Simulation summary

crystal  system  theory  remark  quadrupole coupling C_Q of ⁶⁷Zn [MHz]
amorphous InGaZnO4 of low density (5.53 g/cm³)  Zn atom (bonded to 4 O; 1.85 Å from the defect) at an O vacancy (charge 0; the missing O was bonded to 1 In, 1 Ga and 1 Zn; nearest metals Ga at 1.6 Å, In at 1.8 Å, Zn at 1.9 Å, Zn at 3.1 Å and Zn at 3.1 Å)  HSE06 on r2SCAN geometries  such values missed their lab check; a learned potential made the glass; includes a lasting rearrangement of the glass  -11.6